Simulation summary

crystal & symmetry & case & functional & remark & result \\
\hline
tetragonal GeO8Zr3 & I-42m & - & DFT-r2SCAN & - & average linear thermal expansion coefficient at 200 K 5.0 ppm/°C; average linear thermal expansion coefficient at 300 K 6.4 ppm/°C; average linear thermal expansion coefficient at 400 K 7.1 ppm/°C; average linear thermal expansion coefficient at 500 K 7.5 ppm/°C; average linear thermal expansion coefficient at 700 K 7.9 ppm/°C; average linear thermal expansion coefficient at 1000 K 8.1 ppm/°C \\
orthorhombic barium gadolinium nickel oxide (BaGd2NiO5) & Immm & at 300 K & r2SCAN+U & - & frequency below which phonons contribute 50% of κL in 100 nm grains 76 cm-1; frequency below which phonons contribute 90% of κL in 100 nm grains 291 cm-1 \\
hexagonal CuHo3S7Si & P63 & - & DFT-r2SCAN & - & peak center of the strongest Raman line 402 cm-1; strongest Raman peak area as % of total spectral area 33; scattering efficiency of the strongest Raman line 490 ×10⁻⁹ per cm per sr; total Raman scattering efficiency 1500 ×10⁻⁹ per cm per sr; mean optical dielectric constant 6.90 \\
MnInGaF6 & P312 & - & r2SCAN+U & - & root mean square atomic displacement (F, ∥ c, 298 K) 0.193 angstrom; F RMS displacement ⊥ c at 298 K 0.163 angstrom \\
tetragonal Ti-Ni-Ga-Bi compound Ti2Ni2GaBi & I-42d & at 300 K & DFT-r2SCAN & - & a-axis lattice thermal conductivity 9.1 W m-1 K-1; κL along b 9.1 W m-1 K-1; c-axis lattice thermal conductivity 7.8 W m-1 K-1 \\
rhombohedral As4S15Sr9 & R3m & - & r2SCAN and r2SCAN+rVV10 & signs depend on the cell's orientation & r33 (ionic) 2.19 pm/V; r51 (ionic) 1.12 pm/V; r13 (ionic) 0.83 pm/V; r22 (ionic) 0.48 pm/V \\
Pt2GeO6 & C2/m & electrons & r2SCAN with spin–orbit coupling & - & Seebeck coefficient at 600 K and a carrier concentration of 1e+18 cm⁻³ -610 μV/K; Seebeck coefficient at 600 K and a carrier concentration of 1e+19 cm⁻³ -413 μV/K; Seebeck coefficient at 600 K and a carrier concentration of 1e+20 cm⁻³ -227 μV/K; Seebeck coefficient at 600 K and a carrier concentration of 1e+21 cm⁻³ -108 μV/K \\
Th2Pd & I4/mcm & - & DFT-r2SCAN & - & resistivity ρ at 300 K 51 micro-ohm cm \\